Relaxed structures from a DFT study of interstitial Na at the Lomer edge dislocation in Ge (Fd-3m)

They can include metastable forms and reference structures, such as a clean host or a free molecule. Learned potentials proposed many of the starting structures, and made any amorphous part.

The defect in the dipole's cell (Ge560Na, charge +1), relaxed in r2SCAN:
561
Lattice="19.962 -20.1924 -2.0262 19.9653 20.1924 1.9898 0 0 16.0607" pbc="T T T"
Ge 20.054 -18.033 -0.016
Ge 22.157 -16.589 -0.021
Ge 18.183 -16.539 -0.015
Ge 20.488 -12.27 -0.018
Ge 24.498 -12.273 -0.024
Ge 16.586 -12.208 -0.013
Ge 12.657 -12.084 -0.011
Ge 26.567 -10.852 -0.026
Ge 10.644 -10.761 -0.01
Ge 14.661 -10.762 -0.013
Ge 18.558 -10.791 -0.016
Ge 22.497 -10.821 -0.022
Ge 8.648 -6.773 -0.008
Ge 12.64 -6.772 -0.012
Ge 16.515 -6.609 -0.014
Ge 20.387 -6.493 -0.02
Ge 24.415 -6.459 -0.024
Ge 28.544 -6.325 -0.027
Ge 32.673 -6.325 -0.03
Ge 10.643 -5.474 -0.01
Ge 6.784 -5.265 -0.008
Ge 14.504 -5.265 -0.012
Ge 18.349 -5.057 -0.017
Ge 22.326 -5.035 -0.021
Ge 26.388 -4.966 -0.025
Ge 34.828 -4.967 -0.032
Ge 30.608 -4.814 -0.028
Ge 9.399 -1.312 -0.009
Ge 11.89 -1.312 -0.01
Na 30.609 -1.302 -0.035
Ge 5.641 -0.822 -0.004
Ge 15.647 -0.821 -0.016
Ge 1.615 -0.746 -0.002
Ge 19.674 -0.747 -0.018
Ge 23.701 -0.699 -0.021
Ge 37.517 -0.698 -0.036
Ge 27.747 -0.518 -0.024
Ge 33.471 -0.518 -0.032
Ge 19.691 -19.441 1.991
Ge 22.335 -15.156 1.988
Ge 18.359 -15.126 1.994
Ge 20.397 -13.695 1.989
Ge 24.425 -13.739 1.984
Ge 16.52 -13.577 1.996
Ge 10.644 -9.426 1.998
Ge 14.66 -9.423 1.995
Ge 18.556 -9.398 1.992
Ge 22.494 -9.37 1.986
Ge 26.564 -9.35 1.983
Ge 30.608 -9.342 1.98
Ge 8.631 -8.103 2
Ge 12.655 -8.101 1.996
Ge 16.584 -7.979 1.994
Ge 20.484 -7.919 1.989
Ge 24.496 -7.923 1.985
Ge 28.579 -7.839 1.982
Ge 10.644 -4.174 1.998
Ge 6.873 -3.905 2
Ge 14.417 -3.905 1.996
Ge 18.164 -3.641 1.99
Ge 22.141 -3.603 1.987
Ge 26.237 -3.507 1.981
Ge 34.981 -3.507 1.975
Ge 30.61 -3.317 2.034
Ge 8.873 -2.598 1.998
Ge 12.415 -2.6 1.998
Ge 5.197 -2.219 2.003
Ge 16.092 -2.217 1.992
Ge 20.038 -2.153 1.99
Ge 24.051 -2.109 1.99
Ge 37.165 -2.109 1.975
Ge 28.188 -1.969 1.995
Ge 33.03 -1.969 1.989
Ge 8.276 1.97 2.001
Ge 13.013 1.97 1.995
Ge 4.109 2.112 2.006
Ge 17.181 2.113 1.991
Ge 21.199 2.159 1.989
Ge 25.143 2.236 2
Ge 36.075 2.238 1.989
Ge 28.832 2.622 2.004
Ge 32.386 2.621 2.005
Ge 10.643 3.239 1.998
Ge 6.305 3.496 2.001
Ge 14.983 3.496 1.995
Ge 19.094 3.603 1.991
Ge 23.069 3.653 1.99
Ge 26.824 3.917 1.984
Ge 34.392 3.918 1.98
Ge 30.609 4.189 1.985
Ge 8.619 7.824 1.999
Ge 12.672 7.824 1.997
Ge 16.756 7.919 1.993
Ge 20.766 7.923 1.989
Ge 24.667 7.984 1.984
Ge 28.597 8.107 1.983
Ge 10.645 9.33 1.998
Ge 14.685 9.34 1.995
Ge 18.755 9.37 1.992
Ge 22.694 9.402 1.985
Ge 26.592 9.428 1.983
Ge 24.74 13.583 1.984
Ge 16.84 13.732 1.993
Ge 20.867 13.699 1.989
Ge 22.904 15.135 1.987
Ge 18.927 15.158 1.99
Ge 20.051 -18.034 3.998
Ge 22.155 -16.59 3.994
Ge 18.176 -16.546 3.999
Ge 20.488 -12.27 3.998
Ge 24.498 -12.273 3.992
Ge 16.586 -12.208 4.003
Ge 12.658 -12.083 4.005
Ge 26.567 -10.852 3.991
Ge 10.644 -10.761 4.006
Ge 14.661 -10.762 4.003
Ge 18.558 -10.791 4
Ge 22.497 -10.821 3.994
Ge 8.647 -6.773 4.007
Ge 12.64 -6.771 4.003
Ge 16.515 -6.608 4.001
Ge 20.388 -6.493 3.996
Ge 24.419 -6.456 3.992
Ge 28.542 -6.324 3.992
Ge 32.676 -6.324 3.989
Ge 10.643 -5.474 4.005
Ge 6.784 -5.265 4.007
Ge 14.504 -5.265 4.003
Ge 18.35 -5.057 3.998
Ge 22.328 -5.035 3.996
Ge 26.39 -4.96 3.995
Ge 34.826 -4.96 3.988
Ge 30.608 -4.819 4.039
Ge 9.399 -1.312 4.006
Ge 11.89 -1.312 4.005
Ge 5.639 -0.822 4.011
Ge 15.648 -0.821 4
Ge 1.611 -0.746 4.014
Ge 19.678 -0.746 3.998
Ge 23.715 -0.692 3.997
Ge 37.503 -0.691 3.983
Ge 27.815 -0.547 4.001
Ge 33.404 -0.546 3.994
Ge 7.867 0.555 4.009
Ge 13.421 0.556 4.002
Ge 3.765 0.695 4.013
Ge 17.523 0.696 3.998
Ge 21.56 0.75 3.995
Ge 25.587 0.828 3.998
Ge 35.631 0.829 3.987
Ge 29.362 1.309 3.993
Ge 31.856 1.308 3.993
Ge 10.645 4.774 4.006
Ge 6.436 4.957 4.009
Ge 14.855 4.957 4.002
Ge 18.918 5.036 3.998
Ge 22.895 5.065 3.998
Ge 26.745 5.274 3.994
Ge 34.474 5.274 3.99
Ge 30.61 5.486 3.995
Ge 8.593 6.306 4.007
Ge 12.696 6.306 4.004
Ge 16.826 6.453 4.001
Ge 20.856 6.497 3.998
Ge 24.732 6.615 3.992
Ge 28.61 6.779 3.991
Ge 32.609 6.781 3.987
Ge 14.691 10.842 4.004
Ge 18.76 10.821 4
Ge 22.697 10.795 3.993
Ge 26.594 10.767 3.991
Ge 24.669 12.214 3.992
Ge 16.757 12.269 4.002
Ge 20.768 12.273 3.996
Ge 12.674 12.353 4.005
Ge 19.114 16.59 3.999
Ge 23.09 16.551 3.995
Ge 21.215 18.039 3.995
Ge 19.688 -19.443 6.005
Ge 22.334 -15.157 6.002
Ge 18.356 -15.129 6.006
Ge 20.395 -13.697 6.003
Ge 24.424 -13.74 5.999
Ge 16.518 -13.58 6.009
Ge 10.644 -9.425 6.013
Ge 14.661 -9.422 6.009
Ge 18.557 -9.397 6.007
Ge 22.495 -9.369 6.001
Ge 26.564 -9.349 5.999
Ge 30.608 -9.34 5.995
Ge 8.631 -8.102 6.015
Ge 12.656 -8.101 6.011
Ge 16.585 -7.978 6.009
Ge 20.485 -7.919 6.004
Ge 24.497 -7.922 6
Ge 28.578 -7.837 6.001
Ge 10.644 -4.174 6.013
Ge 6.872 -3.904 6.015
Ge 14.418 -3.904 6.011
Ge 18.167 -3.64 6.005
Ge 22.147 -3.601 6.002
Ge 26.26 -3.495 6
Ge 34.958 -3.495 5.994
Ge 30.61 -3.231 6.005
Ge 8.872 -2.598 6.013
Ge 12.416 -2.6 6.013
Ge 5.195 -2.219 6.018
Ge 16.093 -2.218 6.007
Ge 20.042 -2.154 6.005
Ge 24.061 -2.111 6.003
Ge 37.155 -2.111 5.988
Ge 28.23 -1.971 6.001
Ge 32.987 -1.971 5.994
Ge 8.276 1.97 6.016
Ge 13.014 1.97 6.01
Ge 4.108 2.112 6.021
Ge 17.182 2.113 6.006
Ge 21.202 2.158 6.003
Ge 25.15 2.226 6.004
Ge 36.068 2.227 5.993
Ge 28.836 2.604 5.998
Ge 32.383 2.602 5.998
Ge 10.643 3.238 6.013
Ge 6.304 3.495 6.016
Ge 14.984 3.495 6.01
Ge 19.097 3.602 6.006
Ge 23.076 3.646 6.003
Ge 26.831 3.907 5.997
Ge 34.386 3.907 5.994
Ge 30.609 4.175 5.995
Ge 8.619 7.824 6.015
Ge 12.672 7.824 6.012
Ge 16.756 7.919 6.009
Ge 20.767 7.923 6.004
Ge 24.668 7.984 6
Ge 28.597 8.108 5.999
Ge 10.645 9.33 6.014
Ge 14.685 9.34 6.012
Ge 18.755 9.37 6.008
Ge 22.695 9.402 6.001
Ge 26.592 9.429 5.999
Ge 24.739 13.584 5.999
Ge 16.837 13.736 6.01
Ge 20.865 13.7 6.004
Ge 22.903 15.135 6.002
Ge 18.925 15.158 6.006
Ge 20.051 -18.034 8.011
Ge 22.155 -16.591 8.009
Ge 18.176 -16.546 8.012
Ge 20.488 -12.269 8.011
Ge 24.497 -12.274 8.006
Ge 16.585 -12.208 8.015
Ge 12.657 -12.083 8.016
Ge 26.566 -10.854 8.005
Ge 10.644 -10.761 8.02
Ge 14.661 -10.762 8.016
Ge 18.558 -10.791 8.014
Ge 22.497 -10.821 8.008
Ge 8.647 -6.773 8.022
Ge 12.641 -6.771 8.019
Ge 16.516 -6.608 8.017
Ge 20.389 -6.492 8.011
Ge 24.421 -6.454 8.006
Ge 28.554 -6.31 8.003
Ge 32.664 -6.31 8
Ge 10.643 -5.474 8.021
Ge 6.784 -5.265 8.023
Ge 14.505 -5.265 8.018
Ge 18.351 -5.057 8.013
Ge 22.329 -5.035 8.01
Ge 26.394 -4.96 8.005
Ge 34.822 -4.961 7.999
Ge 30.608 -4.78 8.002
Ge 9.399 -1.312 8.021
Ge 11.89 -1.312 8.02
Ge 5.639 -0.822 8.026
Ge 15.649 -0.821 8.015
Ge 1.609 -0.746 8.028
Ge 19.68 -0.746 8.013
Ge 23.72 -0.692 8.009
Ge 37.499 -0.691 7.995
Ge 27.825 -0.551 8.006
Ge 33.394 -0.551 7.999
Ge 7.866 0.555 8.024
Ge 13.422 0.555 8.017
Ge 3.764 0.695 8.028
Ge 17.524 0.695 8.013
Ge 21.563 0.749 8.01
Ge 25.594 0.824 8.008
Ge 35.624 0.826 7.997
Ge 29.363 1.311 8.002
Ge 31.855 1.311 8.002
Ge 10.645 4.774 8.021
Ge 6.435 4.957 8.024
Ge 14.855 4.957 8.017
Ge 18.919 5.036 8.013
Ge 22.897 5.063 8.009
Ge 26.747 5.269 8.004
Ge 34.471 5.269 8
Ge 30.61 5.478 8.002
Ge 8.593 6.306 8.022
Ge 12.696 6.305 8.019
Ge 16.827 6.452 8.016
Ge 20.858 6.495 8.012
Ge 24.734 6.612 8.006
Ge 28.611 6.775 8.004
Ge 32.607 6.777 8
Ge 14.69 10.843 8.019
Ge 18.759 10.822 8.015
Ge 22.697 10.796 8.008
Ge 26.593 10.769 8.006
Ge 24.669 12.214 8.007
Ge 16.757 12.27 8.017
Ge 20.767 12.274 8.011
Ge 12.675 12.356 8.025
Ge 19.108 16.592 8.014
Ge 23.088 16.552 8.01
Ge 21.211 18.038 8.011
Ge 19.691 -19.442 10.019
Ge 22.335 -15.157 10.016
Ge 18.359 -15.126 10.017
Ge 20.397 -13.695 10.017
Ge 24.424 -13.74 10.014
Ge 16.52 -13.577 10.022
Ge 10.644 -9.426 10.027
Ge 14.66 -9.423 10.024
Ge 18.556 -9.398 10.022
Ge 22.495 -9.37 10.015
Ge 26.564 -9.349 10.011
Ge 30.608 -9.34 10.009
Ge 8.631 -8.103 10.03
Ge 12.655 -8.101 10.026
Ge 16.585 -7.979 10.024
Ge 20.485 -7.919 10.019
Ge 24.496 -7.922 10.013
Ge 28.578 -7.837 10.005
Ge 10.644 -4.173 10.028
Ge 6.872 -3.904 10.03
Ge 14.418 -3.904 10.026
Ge 18.167 -3.64 10.02
Ge 22.147 -3.601 10.016
Ge 26.26 -3.495 10.01
Ge 34.958 -3.495 10.004
Ge 30.609 -3.232 9.999
Ge 8.872 -2.598 10.028
Ge 12.416 -2.6 10.028
Ge 5.195 -2.219 10.033
Ge 16.093 -2.218 10.022
Ge 20.042 -2.154 10.02
Ge 24.061 -2.111 10.016
Ge 37.155 -2.111 10.001
Ge 28.23 -1.971 10.01
Ge 32.987 -1.972 10.003
Ge 8.276 1.97 10.031
Ge 13.014 1.97 10.025
Ge 4.108 2.112 10.035
Ge 17.182 2.113 10.02
Ge 21.202 2.158 10.016
Ge 25.151 2.225 10.011
Ge 36.068 2.227 10.001
Ge 28.836 2.604 10.007
Ge 32.383 2.602 10.007
Ge 10.643 3.238 10.028
Ge 6.304 3.495 10.031
Ge 14.984 3.495 10.025
Ge 19.097 3.602 10.02
Ge 23.077 3.646 10.016
Ge 26.831 3.907 10.011
Ge 34.386 3.907 10.008
Ge 30.61 4.176 10.009
Ge 8.619 7.824 10.029
Ge 12.672 7.824 10.027
Ge 16.756 7.918 10.023
Ge 20.767 7.923 10.018
Ge 24.667 7.984 10.012
Ge 28.597 8.108 10.01
Ge 10.645 9.33 10.028
Ge 14.686 9.339 10.025
Ge 18.755 9.37 10.022
Ge 22.695 9.402 10.015
Ge 26.592 9.429 10.012
Ge 24.739 13.584 10.014
Ge 16.835 13.738 10.024
Ge 20.864 13.701 10.019
Ge 22.902 15.135 10.017
Ge 18.924 15.158 10.021
Ge 20.054 -18.033 12.026
Ge 22.157 -16.589 12.024
Ge 18.183 -16.539 12.025
Ge 20.488 -12.27 12.026
Ge 24.498 -12.273 12.021
Ge 16.586 -12.208 12.03
Ge 12.657 -12.084 12.032
Ge 26.567 -10.852 12.018
Ge 10.644 -10.761 12.035
Ge 14.661 -10.762 12.032
Ge 18.558 -10.791 12.029
Ge 22.497 -10.821 12.023
Ge 8.647 -6.773 12.037
Ge 12.641 -6.772 12.034
Ge 16.515 -6.609 12.032
Ge 20.388 -6.493 12.026
Ge 24.419 -6.456 12.021
Ge 28.542 -6.324 12.014
Ge 32.676 -6.325 12.012
Ge 10.643 -5.474 12.036
Ge 6.784 -5.265 12.037
Ge 14.504 -5.265 12.033
Ge 18.35 -5.057 12.028
Ge 22.328 -5.035 12.024
Ge 26.39 -4.96 12.016
Ge 34.826 -4.96 12.009
Ge 30.608 -4.82 11.963
Ge 9.399 -1.312 12.036
Ge 11.89 -1.312 12.035
Ge 5.64 -0.822 12.041
Ge 15.648 -0.821 12.03
Ge 1.611 -0.746 12.043
Ge 19.678 -0.746 12.027
Ge 23.715 -0.692 12.021
Ge 37.503 -0.691 12.007
Ge 27.814 -0.547 12.01
Ge 33.404 -0.547 12.003
Ge 7.867 0.555 12.039
Ge 13.421 0.556 12.032
Ge 3.765 0.695 12.043
Ge 17.523 0.696 12.028
Ge 21.56 0.75 12.024
Ge 25.587 0.828 12.017
Ge 35.631 0.829 12.006
Ge 29.362 1.309 12.012
Ge 31.856 1.308 12.012
Ge 10.645 4.774 12.036
Ge 6.436 4.957 12.039
Ge 14.855 4.957 12.032
Ge 18.919 5.036 12.027
Ge 22.895 5.065 12.021
Ge 26.745 5.274 12.015
Ge 34.474 5.274 12.011
Ge 30.61 5.486 12.01
Ge 8.593 6.306 12.037
Ge 12.696 6.305 12.034
Ge 16.827 6.452 12.031
Ge 20.856 6.497 12.026
Ge 24.732 6.615 12.02
Ge 28.61 6.779 12.017
Ge 32.609 6.781 12.013
Ge 14.69 10.843 12.031
Ge 18.759 10.822 12.029
Ge 22.697 10.796 12.023
Ge 26.593 10.767 12.021
Ge 24.669 12.214 12.021
Ge 16.757 12.27 12.03
Ge 20.768 12.273 12.026
Ge 12.675 12.356 12.028
Ge 19.108 16.592 12.028
Ge 23.088 16.552 12.025
Ge 21.211 18.038 12.025
Ge 19.698 -19.439 14.035
Ge 22.335 -15.156 14.032
Ge 18.358 -15.126 14.036
Ge 20.397 -13.695 14.034
Ge 24.425 -13.739 14.029
Ge 16.52 -13.577 14.039
Ge 10.644 -9.426 14.043
Ge 14.66 -9.423 14.04
Ge 18.556 -9.398 14.037
Ge 22.495 -9.37 14.03
Ge 26.564 -9.35 14.027
Ge 30.608 -9.343 14.024
Ge 8.631 -8.102 14.045
Ge 12.656 -8.101 14.041
Ge 16.585 -7.979 14.039
Ge 20.484 -7.919 14.034
Ge 24.496 -7.923 14.028
Ge 28.579 -7.839 14.024
Ge 10.644 -4.174 14.043
Ge 6.873 -3.905 14.045
Ge 14.417 -3.905 14.041
Ge 18.164 -3.641 14.035
Ge 22.14 -3.603 14.031
Ge 26.237 -3.506 14.029
Ge 34.981 -3.507 14.023
Ge 30.609 -3.321 13.968
Ge 8.873 -2.598 14.044
Ge 12.415 -2.6 14.043
Ge 5.197 -2.219 14.049
Ge 16.092 -2.217 14.038
Ge 20.038 -2.153 14.035
Ge 24.05 -2.109 14.029
Ge 37.166 -2.109 14.014
Ge 28.188 -1.969 14.016
Ge 33.028 -1.97 14.009
Ge 8.276 1.97 14.046
Ge 13.013 1.97 14.04
Ge 17.181 2.113 14.036
Ge 21.199 2.159 14.031
Ge 25.143 2.236 14.016
Ge 36.075 2.238 14.005
Ge 28.833 2.622 14.001
Ge 32.386 2.621 14
Ge 10.643 3.239 14.043
Ge 6.305 3.496 14.046
Ge 14.983 3.495 14.04
Ge 19.094 3.603 14.035
Ge 23.069 3.653 14.03
Ge 26.824 3.917 14.025
Ge 34.393 3.918 14.02
Ge 30.609 4.19 14.019
Ge 8.619 7.824 14.044
Ge 12.672 7.824 14.041
Ge 16.756 7.919 14.038
Ge 20.767 7.923 14.033
Ge 24.667 7.984 14.028
Ge 28.597 8.107 14.026
Ge 10.645 9.33 14.042
Ge 14.685 9.34 14.039
Ge 18.755 9.37 14.036
Ge 22.694 9.402 14.03
Ge 26.592 9.429 14.028
Ge 24.739 13.584 14.029
Ge 16.837 13.736 14.038
Ge 20.866 13.7 14.034
Ge 22.903 15.135 14.032
Ge 18.925 15.158 14.035
Ge 4.109 2.112 14.05
Ge 13.42 0.556 16.047
Ge 17.52 0.696 16.043
Ge 21.553 0.753 16.04
Ge 25.539 0.858 16.038
Ge 35.679 0.86 16.027
Ge 29.326 1.371 16.033
Ge 31.893 1.372 16.033
Ge 14.854 4.957 16.047
Ge 18.918 5.036 16.043
Ge 22.895 5.065 16.04
Ge 26.745 5.274 16.035
Ge 34.473 5.275 16.031
Ge 30.61 5.483 16.032
Ge 12.695 6.306 16.049
Ge 16.826 6.453 16.046
Ge 20.856 6.497 16.042
Ge 24.732 6.615 16.036
Ge 28.611 6.779 16.035
Ge 32.607 6.78 16.031
Ge 14.691 10.842 16.047
Ge 18.76 10.821 16.044
Ge 22.697 10.795 16.038
Ge 26.594 10.767 16.036
Ge 24.669 12.214 16.037
Ge 16.757 12.269 16.045
Ge 20.768 12.273 16.041
Ge 12.674 12.353 16.048
Ge 19.114 16.59 16.043
Ge 23.09 16.551 16.04
Ge 21.215 18.039 16.04
Ge 7.867 0.555 16.054
Ge 3.767 0.695 16.058
Ge 10.645 4.774 16.051
Ge 6.436 4.957 16.054
Ge 8.593 6.306 16.052
